{"compound": "orthorhombic YNiO3 perovskite", "system": "(100) facet, d_slab = 8.2 Å", "method": "PET-OMat-S (machine-learned potential)", "surface energy [J/m²]": 1.25}
{"compound": "FeCo4Ni7", "space_group": "P-1, triclinic", "system": "(001) facet, d_slab = 12.0 Å", "method": "hybrid DFT (HSE06)", "remark": "doubtful: it includes the strain energy of another functional's geometry", "surface energy [J/m²]": 1.63}
{"compound": "MgNbOsGa", "space_group": "F-43m, cubic", "system": "(110) facet, d_slab = 19.9 Å", "method": "DFT (r2SCAN)", "surface energy [J/m²]": 2.00}
{"compound": "TaNi2Al5", "space_group": "I4/mmm", "system": "(100) surface, 5.9 Å film", "method": "DFT (r2SCAN)", "surface energy [J/m²]": 1.91}
{"compound": "Ag9Cu", "space_group": "C2/m, monoclinic", "system": "(100) facet, d_slab = 9.9 Å", "method": "PET-OMAD-S (machine-learned potential)", "surface energy [J/m²]": 1.17}
{"compound": "MnCoNi2", "space_group": "I4/mmm, tetragonal", "system": "(100) facet, d_slab = 5.2 Å", "method": "PET-OMat-S (machine-learned potential)", "surface energy [J/m²]": 2.31}
{"compound": "BaCu2HfSe4", "space_group": "I222, orthorhombic", "system": "(001) facet, d_slab = 4.2 Å", "method": "r2SCAN+SOC", "remark": "doubtful: it includes the strain energy of another functional's geometry", "surface energy [J/m²]": 0.25}
{"compound": "KFeAs", "space_group": "P4/nmm", "system": "(100) surface, 3.8 Å film", "method": "MACE-MPA-0 (machine-learned potential)", "surface energy [J/m²]": 0.44}